Simulation summary

the gas-phase reaction Rh(MeCp)(chd) → Rh(MeCp) + chd (chd: 1,3-cyclohexadiene) was studied in ωB97M(2)//PBE0-D3(BJ) (remark: not checked against measurements), where its reaction enthalpy at 298 K equals 377.6 kJ/mol. Within ωB97M-V//ωB97X-D3(BJ), gaseous AlCl3(PMe3) (name: trichloro(trimethylphosphine)aluminium) is found to have a change in the cation's energy on relaxing from the neutral's geometry of -0.90 eV. Within r²SCAN with spin–orbit coupling + Boltzmann transport with a constant relaxation time, intermetallic CaMgPd (Pnma) (DFT-r2SCAN optimised structure, b0 < a0 < c0) (remark: the same calculation in r2SCAN missed its lab check on Hall coefficients for a constant mean free path) is found to have an ordinary weak-field Hall coefficient at 295 K (negative if electron-like) (field along a) of -1.96 ×10⁻¹⁰ m³/C, an ordinary weak-field Hall coefficient at 295 K (negative if electron-like) (field along b) of 0.536 ×10⁻¹⁰ m³/C, an ordinary weak-field Hall coefficient at 295 K (negative if electron-like) (field along c) of -0.758 ×10⁻¹⁰ m³/C and an ordinary weak-field Hall coefficient at 295 K (negative if electron-like) (averaged over directions) of -0.726 ×10⁻¹⁰ m³/C. Within harmonic transition-state theory on optB88-vdW//rev-vdW-DF2, the reaction Co(acac)3* → Co(acac)2* + acac* on Al/Co-terminated CoAl(110) (acac: acetylacetonate) (remark: the same calculation in rev-vdW-DF2 missed its lab check on barriers; DFT didn't follow the whole path) is found to have a log10 of the forward rate constant in s⁻¹ (200 °C) of 10.6, a log10 of the forward rate constant in s⁻¹ (300 °C) of 11.1, a log10 of the forward rate constant in s⁻¹ (400 °C) of 11.5, a log10 of the backward rate constant in s⁻¹ (300 °C, per site at unit coverages) of 0.8 and a log10 of the reaction probability per collision from the gas (300 °C) of 0.0. a supported Ir3 cluster on SiO2(101) in the α-cristobalite phase (NH2 density 4.9 nm⁻²) (no reaction with the surface) was studied in r²SCAN+rVV10 (remark: this method missed its lab check; may include a change of the surface itself; the surface is metastable, as it has a lower form), where its energy of the heaped or upright form less the flat-lying form equals 0.42 eV. the gas-phase dissociative ionization e⁻ + BH2 → BH + H⁺ + 2 e⁻ was studied in B2GP-PLYP-D3(BJ)//ωB97X-D3(BJ) (remark: not checked against measurements), where its thermochemical threshold energy at 0 K equals 17.18 eV. anatase-phase TiO2 in which silicon replaces 1 of the titanium atoms in 8 formula units ((001) film, -2% epitaxial strain, P-42m phase, ideal anatase axes, a ≤ b) was studied in r²SCAN+rVV10 (remark: this method missed its lab check; its symmetry isn't settled; r2SCAN+rVV10 missed a lab check of how strain shifts anatase's soft mode), where its soft-mode frequency along a equals 281 cm-1, its soft-mode frequency along b equals 281 cm-1, its soft-mode frequency along c equals 361 cm-1, its soft-mode share of the ionic permittivity along a equals 0.23, its soft-mode share of the ionic permittivity along b equals 0.23 and its soft-mode share of the ionic permittivity along c equals 0.67. the reaction AlH2(acac)* → AlH(acac)* + H* on Al/Sc-terminated Al3Sc(111) (acac: acetylacetonate) was studied in optB88-vdW//rev-vdW-DF2 (remark: this method puts whole depositions too far uphill), where its reaction energy (each species adsorbed separately) equals -0.20 eV. Within HSE06-D3(BJ)//r²SCAN+rVV10, the reaction Hf(NH2)3* + F* → Hf vacancy + HfF(NH2)3(g) at a top Hf atom (originally bonded to already come out onto the surface, 6.3 Å from its site, and has 6 F) on F-terminated m-HfO2(-111) (18.3 F nm⁻²) (for a reconstructed variant of the surface, lateral cell area 1.31 nm²) (remark: not checked against measurements; the surface has many rebuilt forms, and lower ones may exist; the surface is metastable, as it has a lower form) is found to have a desorption energy of the etch product of 4.06 eV. Si adatom on a freestanding 2H-MoTe2 monolayer was studied in hybrid DFT (HSE06) (remark: the same atoms are lower as another defect; may be a broken-symmetry spin state; such sites, shapes and spins missed their lab check), where its net spin moment (charge +1) equals 1 μB and its net spin moment (charge -1) equals 1 μB. The reaction Si-O + H2O → Si-OH + H-O of one molecule with one Si-O bond in a-Si2N2O (for a single Si–O bond of 1.64 Å chosen as representative, the attacked Si having 1 O and 3 N nearest neighbours and the leaving O having 2 Si subtending 114°, molecule adjacent prior to reaction) was studied in r²SCAN+rVV10 (remark: a learned potential made the glass; other bonds change too), where its Bader charge of the attacked Si equals 3.14 e, its Bader charge of the leaving O equals -1.64 e, its Bader charge of the molecule's O equals -1.34 e and its Bader charge of the transferred H equals 0.66 e. HCOO adsorbed on Ru(0001) precovered with 0.6 cymene per nm² (1.59 nm² cell, cymene: p-cymene) was studied in RPBE//rev-vdW-DF2 (remark: the same calculation in rev-vdW-DF2 missed its lab check on clean surfaces), where its formation energy (against H2O(g), CH4(g) and H2(g)) equals 1.62 eV. Within harmonic transition-state theory on r²SCAN+rVV10//rev-vdW-DF2, the loss of one H atom from adsorbed SiH2N(CH3)2 to the W(110) surface, leaving SiHN(CH3)2* and H* (remark: the same calculation in rev-vdW-DF2 missed its lab check on barriers) is found to have a log10 of the backward rate constant in s⁻¹ (300 °C, per site at unit coverages) of 9.4. A C atom (in C2H6Si; bonded to 3 H and Si; one of 2 alike) of the adsorbed product of the step SiMe3* → SiMe2* + Me* (earlier: SiMe3(NMe2) dissociates at its bond to NMe2) on clean Cu(111) (coverage 1.14 × 10¹⁴ cm⁻²) was studied in PBEsol ΔSCF on r²SCAN+rVV10 geometries (remark: its lab check passed, but had no case like this; the product may have lower forms), where its core-level C 1s binding energy (from the Fermi level, calibrated to one measured line) equals 283.95 eV. Within r²SCAN+rVV10//PBE0-D3(BJ), the gas-phase reaction SiF(CH3)3 → SiF(CH3)2 + CH3 (remark: not checked against measurements) is found to have a reaction enthalpy at 298 K of 369.8 kJ/mol. Within scalar-relativistic r²SCAN, the Rh + La system (two neutral atoms in free space) (lowest state found, classical two-body scattering using the repulsive portion of V(R), COM collision energy) (remark: not checked against measurements) is found to have a momentum-transfer cross section (at 100 eV) of 4.93 Å², a momentum-transfer cross section (at 300 eV) of 3.39 Å², a momentum-transfer cross section (at 1000 eV) of 1.99 Å² and a momentum-transfer cross section (at 3000 eV) of 1.08 Å². Ga(NMe2)3 adsorbed on bare β-Ga2O3(010) (coverage 0.73 per nm², reacted: split into GaC4H12N2 (on Ga and O) and C2H6N (on Ga), 1 Ga-N bond opened) was studied in RPBE-D3//r²SCAN+rVV10 (remark: not checked against measurements; counts from the monomer, though the vapour can be largely dimers; the surface is metastable, as it has a lower form; other products may be lower), where its reactive adsorption energy from the gas (negative if exothermic) equals -4.06 eV. Within ωB97M-V//ωB97X-D3(BJ), the gas-phase dissociation ZnMe(NHtBu)⁻ → Zn(NHtBu)⁻ + CH3 (remark: not checked against measurements; the ion is at best metastable) is found to have a dissociation energy at 0 K of 1.60 eV. A magnesium substitutional on lithium in ferroelectric NbLiO3 was studied in hybrid DFT (HSE06) (remark: this method missed its lab check on levels), where its zero phonon line (hole capture at charge 0) equals 4.72 eV, its relaxation energy (hole capture at charge 0) equals 0.65 eV, its mean phonon energy (hole capture at charge 0) equals 79 meV, its lower bound on the Huang Rhys factor (hole capture at charge 0) equals 8.3, its classical barrier to nonradiative capture (hole capture at charge 0) equals 6.34 eV and its emission peak if radiative (hole capture at charge 0) equals 4.07 eV. The initial uptake of (1-ethyl-1,4-cyclohexadiene)(ethylbenzene)ruthenium after the inhibitor butylphosphonic acid (100 Pa; a layer with a one-molecule gap in each cell wherever it stays) on bare TiN(100) versus amorphous SiO2 with 4.1 OH per nm² (precursor at 10 Pa) was studied in transition-state theory on optB88-vdW//r²SCAN+rVV10 (no better than guessing on published processes) (remark: r2SCAN+rVV10 missed its lab check on sticking probabilities; first steps on ideal surfaces, not a film's selectivity; one patch of a glass that a learned potential made; the limits are for a further step that takes 1 s or no time; the reference surface relaxed to a lower form; the slab has a lower form; this approach missed its lab check on selectivity; uptake on SiO2 is rough; uptake on TiN(100) may be too low), where its lower limit of log10 of the uptake rate on TiN(100) over that on SiO2 (150 °C) equals -64.7, its lower limit of log10 of the uptake rate on TiN(100) over that on SiO2 (250 °C) equals -42.2, its lower limit of log10 of the uptake rate on TiN(100) over that on SiO2 (350 °C) equals -35.2, its upper limit of log10 of the uptake rate on TiN(100) over that on SiO2 (150 °C) equals -40.3, its upper limit of log10 of the uptake rate on TiN(100) over that on SiO2 (250 °C) equals -33.7 and its upper limit of log10 of the uptake rate on TiN(100) over that on SiO2 (350 °C) equals -29.1. An O atom (neighbours Ga at 1.84 Å (which has 3 O), Ga at 1.85 Å (4 O), Zn at 1.98 Å (4 O); 3.17 Å from the defect) at an O vacancy (charge +1; the missing O was bonded to 2 Ga and 1 Zn; nearest metals Zn at 1.8 Å, Ga at 1.8 Å, Ga at 2.3 Å, Zn at 3.5 Å and In at 3.6 Å) in amorphous multicomponent oxide with In, Ga and Zn cations in a mole ratio of 1:4:1 was studied in DFT (r2SCAN) (remark: a learned potential made the glass; this form is never the stable one in HSE06), where its net s spin on the atom (in its PAW sphere) equals 0.005 electrons and its net p spin on the atom (in its PAW sphere) equals 0.076 electrons. Within PBE0-D3(BJ)//ωB97X-D3(BJ), the reactant complex of the gas-phase oxidative addition Ru(chd)(CO)2 + SiH2Cl2 → RuH(SiHCl2)(chd)(CO)2 (singlet; chd: 1,3-cyclohexadiene) (remark: not checked against measurements) is found to have an enthalpy at 298 K relative to the separated reactants of -54.0 kJ/mol. A Ga atom (bonded to 5 O; 3.48 Å from the defect) at an O vacancy holding two H (charge 0; as two H on metals; the missing O was bonded to 1 Ga and 2 Zn; nearest metals Zn at 1.5 Å, Zn at 2.7 Å, Zn at 2.8 Å, Zn at 3.5 Å and Ga at 3.5 Å) in amorphous InGaZnO4 was studied in DFT (r2SCAN) (remark: not checked against measurements; a learned potential made the glass; the structure isn't a minimum in HSE06; includes a lasting rearrangement of the glass; with the core hole its sign may differ), where its initial-state Ga 1s binding-energy shift (relative to its element's mean in the defect-free film) equals -0.47 eV and its initial-state Ga 1s binding-energy shift (relative to the same atom without the defect) equals 0.21 eV. the gas-phase dissociation SiHMeCl⁺ → SiMeCl⁺ + H was studied in ωB97M-V//ωB97X-D3(BJ) (remark: not checked against measurements), where its dissociation energy at 0 K equals 3.75 eV.